DFT results

At the GLLB-SC level, Al₂GaN₂P [P2₁] (ε_[100] = +1%, uniaxial) (remark: doubtful) shows a hole effective mass (harmonic mean over directions) of 0.569 m_0. According to GGA-PBE, InGaYN₃ [P3m1] (remark: doubtful) has a hole effective mass (harmonic mean over directions) of 0.663 m_0. At the GGA-PBE level, KO3Br [R3m] (-3% biaxial strain in the (0001) plane) shows a hole effective mass (harmonic mean over directions) of 1.543 m_0, a strain energy per atom of 4.908 meV/atom and an average in-plane normal stress (+ tensile, − compressive) of -1.326 GPa. At the PBE+D3(BJ) level, LiAsNF [R3m] shows a hole effective mass (harmonic mean over directions) of 1.460 m_0. At the r²SCAN level, ordered In₀.₂₅Sc₀.₂₅Al₀.₅N [P-42m] (remark: doubtful) shows a hole effective mass (harmonic mean over directions) of 2.312 m_0. At the GGA-PBEsol level, ordered AlAs₀.₈Sb₀.₂ [Cm] shows a hole effective mass (harmonic mean over directions) of 0.372 m_0. According to GGA-PBEsol, ordered HfGe₀.₅Si₀.₅O₄ [I-4] (ε_biax = +2% in the (100) plane) has a hole effective mass (harmonic mean over directions) of 1.362 m_0. According to GGA-PBEsol, Zn₄PTe₂Br [Pmm2] has a hole effective mass (harmonic mean over directions) of 0.357 m_0.